Computed values

Formula & Theory & Remark & Hole barrier from the bottom layer into the top layer [eV] \\
\hline
WSeTe/MoSSe van der Waals heterostructure & r²SCAN+rVV10 with HSE06 band edges & this method failed a lab check: barrier for holes & -0.866 \\